DFT results

rhombohedral Ru₃AlCo₃ (space group R3m, #160) by BEEF-vdW (remark: not the ground state) → magnetic moment 0.6 Bohr magnetons per atom
tetragonal CoPtPdNi₅ (space group P4/mmm, #123), +1% [110] uniaxial strain by MS0 → magnetic moment 0.8 Bohr magnetons per atom
CrPd4Au3 (space group I4/mmm) by LDA → magnetic moment 0.4 Bohr magnetons per atom
tetragonal HfFePd₆ (space group P4/mmm, #123), -1.6% isotropic strain within the (001) plane by HSE12s → magnetic moment 0.6 Bohr magnetons per atom
rhombohedral Fe₄CoIn₂ (space group R-3m, #166) by PBEsol+SOC → magnetic moment 1.4 Bohr magnetons per atom
Ca3Fe2O5Br2 (space group I4/mmm), -1.5% biaxial strain in the (001) plane by HSE06+D3(BJ) → magnetic moment 0.8 Bohr magnetons per atom
monoclinic silver nickelate (AgNiO₂) (space group C2/c, #15) by r²SCAN → magnetic moment 0.2 Bohr magnetons per atom
monoclinic Nb₂CrMn₃Co₆ (space group C2/m, #12) by GGA-PBEsol → magnetic moment 1.5 Bohr magnetons per atom
tetragonal UCo₂Ge₂ (space group I4/mmm, #139), (001) in-plane biaxial strain of +2.4%, no out-of-plane cell relaxation by r²SCAN → magnetic moment 0.9 Bohr magnetons per atom
BaNiTe2O8 (space group R-3), spins parallel by GGA-PBEsol → magnetic moment 0.2 Bohr magnetons per atom
tetragonal manganese mononitride (MnN) (space group I4/mmm, #139), -2% isotropic strain within the (100) plane by r²SCAN → magnetic moment 0.0 Bohr magnetons per atom
AgMn2GaSe4 (space group I-42m) by mTASK (remark: not the ground state) → magnetic moment 1.2 Bohr magnetons per atom
rhombohedral TiV₂MoO₆ (space group R3, #146) by GGA-PBEsol → magnetic moment 0.2 Bohr magnetons per atom
tetragonal Co₈Pt (space group I4/mmm, #139), using the Co₈Ni cell parameters by HSE → magnetic moment 1.8 Bohr magnetons per atom
NbRuCoTi (space group F-43m) by LAK (remark: not the ground state) → magnetic moment 0.4 Bohr magnetons per atom
PtFeP2 (space group P21/m) by GGA-PBEsol → magnetic moment 0.0 Bohr magnetons per atom
rhombohedral AgCo₄NiGa₂ (space group R-3m, #166) by GGA-PBEsol → magnetic moment 0.5 Bohr magnetons per atom
tetragonal CrPt₄Ni₃ (space group I4/mmm, #139) by LDA → magnetic moment 0.4 Bohr magnetons per atom
tetragonal UPtAs₂ (space group P4/nmm, #129) by SCAN+rVV10 → magnetic moment 0.4 Bohr magnetons per atom
monoclinic Ag₄Au₅Mn (space group P2/m, #10) by HSE (remark: not the ground state) → magnetic moment 0.5 Bohr magnetons per atom
tetragonal gadolinium niobate, +2.4% isotropic strain within the (001) plane by v2-sregTM → magnetic moment 1.2 Bohr magnetons per atom
tetragonal MnPd₂Ga (space group I4/mmm, #139) by GGA-PBEsol → magnetic moment 1.0 Bohr magnetons per atom
monoclinic C₈H₅NiS₅ (space group P2₁, #4), pressure: 3 GPa by HSE06+D3(BJ) → magnetic moment 0.1 Bohr magnetons per atom
monoclinic VCdI₄ (space group C2/m, #12) by r²SCAN+D3(BJ) → magnetic moment 0.5 Bohr magnetons per atom
orthorhombic TaWCo₆ (space group Pmm2, #25), +1% isotropic strain within the (001) plane by GGA-PBEsol → magnetic moment 0.3 Bohr magnetons per atom
tetragonal PbPr₂Sc₂O₇ (space group I4/mmm, #139) by HSE → magnetic moment 0.3 Bohr magnetons per atom
triclinic Mg₂MnTeO₆ (space group P1, #1), ↑↑ spin arrangement by HSE → magnetic moment 0.5 Bohr magnetons per atom
tetragonal IrPt₄Ni₃ (space group I4/mmm, #139) by r²SCAN → magnetic moment 0.5 Bohr magnetons per atom
cubic MnIrCoSn (space group F-43m, #216) by LDA (VWN) → magnetic moment 1.3 Bohr magnetons per atom
rhombohedral CrTi₅MoN₇ (space group R3m, #160) by r²SCAN → magnetic moment 0.2 Bohr magnetons per atom
cubic Cs₂InCrCl₆ (space group Fm-3m, #225), using the Cs₂InCrBr₆ cell parameters by MVS → magnetic moment 0.3 Bohr magnetons per atom
tetragonal MnNi₂As (space group P4/mmm, #123), -2.4% isotropic strain within the (001) plane by vdW-DF → magnetic moment 0.0 Bohr magnetons per atom